Computed values

Sc4ZrCu (P4/mmm), neutral Sc antisite on the Cu site, 24-atom simulation cell, with respect to the elemental phases by SevenNet-l3i5 (machine-learned potential) -> formation energy 1.23 eV
Mg2Y3Au3In (Cm), Pd substituting for Au (next to 2 In, 4 Mg and 3 Y), 1 in 9 by DFT-PBEsol -> density of states within about 0.4 eV of the Fermi level 0.687 states/eV per atom
La3RhAg2In3(10-10) (P-62m), d_slab = 13.0 Å by r²SCAN+SOC -> calculated band gap 0.00 eV
Zr2In(10-10) (P63/mmc), d_slab = 8.7 Å by optB88-vdW -> work function 4.07 eV
Mg2Rh9Zn (P4/mmm), Cu incorporated on the Rh sublattice (site 1 of 4), 1 out of 36 by DFT (r2SCAN) -> substitution energy 0.11 eV
zinc orthogermanate (Zn2GeO4) (R-3), Ga incorporated on the Ge sublattice, 1 out of 6 by DFT (r2SCAN) -> substitution energy 1.99 eV
YScGa (P4/nmm), neutral Ga-on-Y antisite, 24-atom cell by DFT (LDA) -> density of states within about 0.4 eV of the Fermi level 1.152 states/eV per atom
Ba6Ni5O15 (R32), Au incorporated on the Ni sublattice (site 2 of 3), 1 out of 5 by SOGGA11 -> net spin moment of the cell 3.013 μB, largest spin moment on one atom 1.503 μB